[HSE06+SOC] PbSnTe2 (R-3m): Seebeck coefficient along a at zero doping and T = 300 K = 11 μV K⁻¹, Seebeck coefficient along a at zero doping and T = 600 K = 20 μV K⁻¹, Seebeck coefficient along a at zero doping and T = 900 K = 28 μV K⁻¹, Seebeck tensor component S_cc at 300 K without doping = 9 μV K⁻¹, Seebeck tensor component S_cc at 600 K without doping = 24 μV K⁻¹, Seebeck tensor component S_cc at 900 K without doping = 36 μV K⁻¹
[r2SCAN+rVV10 and r2SCAN] HfMgBa2S5 (#36): elastic tensor component C11 = 107 GPa, elastic tensor component C12 = 27.7 GPa, elastic tensor component C13 = 35.7 GPa, elastic tensor component C22 = 64.6 GPa, elastic tensor component C23 = 36.7 GPa, elastic tensor component C33 = 68.0 GPa
[r²SCAN] La2MgPdO6 (R-3), at 300 K: percentage ratio of third-order to harmonic forces under classical thermal sampling = 14, % of heat-carrying phonon scattering from 4ph processes = 31, percentage contribution of tunneling to thermal conductivity = 24
[r²SCAN] NaPrO2 (I41/amd) (remark: 4f levels left out): energy above hull (E_hull) = 0.0 meV per atom, theoretical density = 5.11 g/cm3
[r2SCAN+SOC] LiMo2O9As (#59), free carriers (electrons): thermoelectric power (TEP) at 300 K with doping of 1e+18 per cubic centimetre = -668 μV K⁻¹, thermoelectric power (TEP) at 300 K with doping of 1e+19 per cubic centimetre = -470 μV K⁻¹, thermoelectric power (TEP) at 300 K with doping of 1e+20 per cubic centimetre = -273 μV K⁻¹, thermoelectric power (TEP) at 300 K with doping of 1e+21 per cubic centimetre = -92 μV K⁻¹
[r²SCAN] YAuSnS3 (Pnma), at 300 K: κ_lat (a axis) = 0.94 W m⁻¹ K⁻¹, lattice thermal conductivity along the b axis = 1.8 W m⁻¹ K⁻¹, lattice thermal conductivity along the c axis = 1.0 W m⁻¹ K⁻¹
[r2SCAN+U] FeSr2O3Cl (#129), at 300 K: intragrain lattice thermal conductivity along a for a grain size of 100 nm = 4.2 W m⁻¹ K⁻¹, κ_L along b in a single 100 nm grain = 4.2 W m⁻¹ K⁻¹, κ_L along c in a single 100 nm grain = 1.1 W m⁻¹ K⁻¹
[r2SCAN+U] perovskite PuCrO3 (remark: without LO-TO splitting): top zone-centre optical mode = 723 cm^-1